First-principles data

At the HSE06-D3(BJ) on r2SCAN+rVV10 geometries level, a single H2 molecule on an intact free-standing monolayer of trigonal-prismatic (1H) WS2 (remark: r2SCAN+rVV10 missed its lab check on the few such cases measured; assumes that the spin changes freely; the gas bonds to the opening on its way, and may stay there; the molecule splits and forms again on the way; partly strain, at r2SCAN+rVV10's lattice constant) shows an activation energy for permeation from the physisorbed state of 5.22 eV.